DFT results

Within PBEsol on HSE06 geometries, Ta on Hf's site in monoclinic HfO2 in P21/c (charge 0, spin 1/2, about C1 symmetry, nucleus: O with 2 Hf at 2.04 to 2.14 Å and 1 Ta at 2.05 Å, 2.05 Å from the atom with the most spin) is found to have an a_iso(¹⁷O) of 4.23 MHz, a ¹⁷O anisotropic hfi parameter (A∥ − a)/2 of -2.65 MHz and a Voronoi atomic spin population ρ of 0.034 electrons.
The vacancy–Cl complex (V_O–Cl_O) in corundum (alumina) (charge 0, spin 1/2, about C1 symmetry, nucleus: O with 4 Al at 1.82 to 2.01 Å, 2.62 Å from the atom with the most spin) was studied in DD-PBE0 on HSE06 geometries, where its a_iso(¹⁷O) equals -69.2 MHz, its ¹⁷O anisotropic hfi parameter (A∥ − a)/2 equals -7.62 MHz, its ¹⁷O nuclear quadrupole coupling e²Qq/h equals 2.23 MHz and its Voronoi atomic spin population ρ equals 0.057 electrons.